Simulation summary

[r2SCAN+rVV10] CsNdS₂ (R3̄m): Cs-projected ⟨ω_ph⟩ = 63 cm-1, Nd-projected ⟨ω_ph⟩ = 110 cm-1, S-projected ⟨ω_ph⟩ = 206 cm-1
[DFT (r2SCAN)] sodium yttrium sulfide (R3̄m): Na-projected ⟨ω_ph⟩ = 150 cm-1, Y-projected ⟨ω_ph⟩ = 150 cm-1, S-projected ⟨ω_ph⟩ = 224 cm-1
[r2SCAN+U] FeGaIrO6 (P-31c): Fe-projected ⟨ω_ph⟩ = 201 cm-1, Ga-projected ⟨ω_ph⟩ = 221 cm-1, Ir-projected ⟨ω_ph⟩ = 206 cm-1, O-projected ⟨ω_ph⟩ = 467 cm-1
[r2SCAN+U] CrSnO(BO₃) (Pnma): Cr-projected ⟨ω_ph⟩ = 326 cm-1, Sn-projected ⟨ω_ph⟩ = 132 cm-1, B-projected ⟨ω_ph⟩ = 884 cm-1, O-projected ⟨ω_ph⟩ = 508 cm-1
[DFT (r2SCAN)] ZnSeO3 (Pnma): Zn-projected ⟨ω_ph⟩ = 148 cm-1, Se-projected ⟨ω_ph⟩ = 262 cm-1, O-projected ⟨ω_ph⟩ = 428 cm-1
[DFT (r2SCAN)] post-perovskite calcium iridate: Ca-projected ⟨ω_ph⟩ = 217 cm-1, Ir-projected ⟨ω_ph⟩ = 191 cm-1, O-projected ⟨ω_ph⟩ = 452 cm-1
[r2SCAN+U] Ca₂HfVO₆ (P2₁/c): Ca-projected ⟨ω_ph⟩ = 206 cm-1, Hf-projected ⟨ω_ph⟩ = 162 cm-1, V-projected ⟨ω_ph⟩ = 314 cm-1, O-projected ⟨ω_ph⟩ = 412 cm-1
[r2SCAN+rVV10] CH5B9Br5Cs (P4/nmm): Cs-projected ⟨ω_ph⟩ = 45 cm-1, B-projected ⟨ω_ph⟩ = 707 cm-1, C-projected ⟨ω_ph⟩ = 803 cm-1, H-projected ⟨ω_ph⟩ = 1429 cm-1, Br-projected ⟨ω_ph⟩ = 109 cm-1
[DFT (r2SCAN)] CsAgH₂ (I4̄2d): Cs-projected ⟨ω_ph⟩ = 59 cm-1, Ag-projected ⟨ω_ph⟩ = 84 cm-1, H-projected ⟨ω_ph⟩ = 671 cm-1
[r2SCAN+U] Ba₃MnSb₂O₉ (P3̄m1): Ba-projected ⟨ω_ph⟩ = 110 cm-1, Mn-projected ⟨ω_ph⟩ = 200 cm-1, Sb-projected ⟨ω_ph⟩ = 234 cm-1, O-projected ⟨ω_ph⟩ = 372 cm-1
[r2SCAN+rVV10] FeTa2S6 (Cm): Fe-projected ⟨ω_ph⟩ = 265 cm-1, Ta-projected ⟨ω_ph⟩ = 153 cm-1, S-projected ⟨ω_ph⟩ = 304 cm-1
[r2SCAN+rVV10] K3BS3 (P21/c): K-projected ⟨ω_ph⟩ = 113 cm-1, B-projected ⟨ω_ph⟩ = 620 cm-1, S-projected ⟨ω_ph⟩ = 214 cm-1